Simulation summary

With r2SCAN (our DFT code, four layers), we obtain for O-covered Th(111) an O chemisorption energy at 1/4 ML of -5.55 eV and a wavenumber of the perpendicular mode of adsorbed O at 1/4 ML of 350 cm^-1. Calculations on S for Ge in plane 4 (site 5, with 1 Ge and 3 Si as neighbours) at a contact of amorphous Ti0.50(Si,Ge)0.50 on Si0.5Ge0.5, wide sample 3 with HSE06 + spin-orbit coupling yield a ΔE$_{seg}$ (bulk reference) of -1.54 eV and an n-SBH change of -0.424 eV. Calculations on the Σ9(221) interface in a bicrystal of copper with r²SCAN yield an excess volume per unit area of 0.297 Å and a GB resistance-area product (RA) of 0.254 fΩ m². With r2SCAN (VASP, unrelaxed), we obtain for the a-Ti$_{0.50}$(Si,Ge)0.50/Si$_{0.5}$Ge$_{0.5}$ junction with Si replaced by As at site 3 of the amorphous layer (neighbors: 7 Ti + 2 Si, sample 2) a ΔE$_{seg}$ (bulk reference) of -0.78 eV and an n-SBH change of -0.005 eV. Calculations on P for Ge in plane 4 (site 6, with 2 Ge and 2 Si as neighbours) at a contact of amorphous Ti0.50(Si,Ge)0.50 on Si0.5Ge0.5, wide sample 6 with r²SCAN yield an added volume ΔV from the dopant of 0.494 Å3, an E$_{res}$ after dopant removal of 0.0019 eV and a magnitude of the residual volume change ΔV$_{res}$ after dopant removal of 0.34 Å3. With r²SCAN, we obtain for the As-for-Si substitution in layer 2 of a-Ni$_{0.50}$(Si,Ge)0.50/Si$_{0.5}$Ge$_{0.5}$ interface sample 4 (site 1, NN: 3 Ge + 1 Si) an added volume ΔV from the dopant of 2.70 Å3, an E$_{res}$ after dopant removal of 0.0059 eV and a magnitude of the residual volume change ΔV$_{res}$ after dopant removal of 0.37 Å3. Calculations on O-covered Zr(0001) with the mean of r2SCAN and BEEF-vdW yield an O chemisorption energy at 1/4 ML of -6.03 eV, an adsorption energy of oxygen on increasing the coverage from 1/4 to 1/2 ML of -5.86 eV, an adsorption energy of oxygen on increasing the coverage from 1/2 to 1 ML of -5.22 eV, a Φ(1/4 ML) − Φ(clean) of -0.17 eV, a wavenumber of the perpendicular mode of adsorbed O at 1/4 ML of 422 cm^-1 and a swap energy of the two topmost layers of the oxygen-covered surface of 0.00 eV/atom. With LDA (CP2K, unrelaxed, basis: double-ζ polarised, grid ry: 600, mesh ang: 28, reach ang: 12, transmission mesh ang: 130), we obtain for Ru (10$\bar{1}$4) GB structure 2 with C_i at site 2 a GB resistance-area product (RA) of 0.425 fΩ m².